{"compound": "Sr₄PSe₂Br", "space_group": "P2/m", "method": "r2SCAN+rVV10", "density-of-states mass of conduction electrons [m_0]": 0.51, "conduction band effective density of states Nc at 300 K [per cm³]": 9.2e+18, "spacing of the two lowest CBs [eV]": 0.81, "effective hole mass [m_0]": 0.72, "density of states effective mass of holes [m_0]": 1.1, "effective density of states in the valence band at 300 K [per cm³]": 2.8e+19}
{"compound": "sodium titanium fluoride (NaTiF₄)", "space_group": "Pbcn", "method": "r2SCAN+U", "density-of-states mass of conduction electrons [m_0]": 26, "conduction band effective density of states Nc at 300 K [per cm³]": 3.4e+21, "energy distance to the next-lowest conduction band with the same spin orientation [eV]": 0.00, "effective hole mass [m_0]": 25, "density of states effective mass of holes [m_0]": 22, "effective density of states in the valence band at 300 K [per cm³]": 2.6e+21}